* Ti2N (P42/mnm), F trapped at a vacancy of Ti, F next to 5 Ti and 2 N, including the vacancy's formation, F taken from F2 gas, removed Ti referred to the pure element: r²SCAN (remark: not checked against measurements) solution energy E_sol excluding zero-point energy -0.34 eV, solution energy E_sol including zero-point energy -0.32 eV
* clean (-111)-oriented monoclinic ZrO2 surface, surface Zr atom (bonded to 6 O, and to N of the adsorbate; 0.9 Å below the adsorbate-free surface's top heavy atom; one of 3 alike) beside the adsorbed product of the step Hf(NMe2)4 → Hf(NMe2)3* + NMe2*, 0.75 nm⁻² coverage: r2SCAN ΔSCF on r2SCAN+rVV10 geometries (remark: its lab check passed, but had no case like this; its calibration, in a metal, may not carry over; the product may have lower forms; less sure for a transition metal in a compound) Zr 3d5/2 core-level binding energy (CLBE, from the surface's pre-adsorption vacuum level, aligned to one measured peak) 186.59 eV
* Ca-doped rocksalt ZnO with 8.33% of the cation sites substituted, zero stress, one Zn44Ca4O48 special quasirandom structure (SQS): DFT-LDA (remark: the same calculation in HSE06 missed its lab check) calculated band gap E_g (counting any defect levels) 1.3 eV
* Cs–Ta pair (neutral atoms, isolated), lowest electronic state found, classical scattering, repulsive part of the potential, vs. center-of-mass energy: scalar-relativistic CCSD(T) (remark: not checked against measurements; less sure, as one determinant describes the pair poorly) momentum-transfer cross section at 100 eV 6.01 Å², momentum-transfer cross section at 300 eV 3.82 Å²
* atomic Rh adsorbed on the Si-terminated surface of (110)-oriented B20 RhSi, without reconstruction, thermodynamically most stable termination: GGA-PBEsol (remark: the same calculation in r2SCAN missed its lab check on pure metals' adatoms) migration energy along [001] 0.67 eV, E_f + E_m, diffusion ∥ [001], stoichiometric, 300 °C 1.95 eV, migration barrier along [001] relative to the lowest metastable state on the path 0.54 eV
* polar orthorhombic HfO2 whose cation sites are 6.25% Al and 3.12% Ce, with 1.56% of the O sites vacant to compensate, zero stress, one Hf29Al2CeO63 special quasirandom structure (SQS): HSE (remark: not checked against measurements) Hill bulk modulus, B_H 202 GPa, modulus of rigidity (Hill average) 99 GPa
* LaIrSi3 (I4mm), r2SCAN structure: LAK + Boltzmann transport with a constant mean free path (remark: the same calculation in r2SCAN missed its lab check) 1/(e·abs(mean R_H)) at 295 K 3.76 ×10²² cm⁻³, ratio of Hall mobility to mean free path (in nm) at 295 K 0.864 cm2/V·s
* bare Rh(111) slab, O atom (bonded to S, and to Rh of the surface) of intact adsorbed SOCl2, 1.01 nm⁻² coverage: RPBE ΔSCF on r2SCAN+rVV10 geometries (remark: at best metastable, as a reacted form is lower) O 1s core-level binding energy relative to E_F (calibrated against one experimental peak) 530.92 eV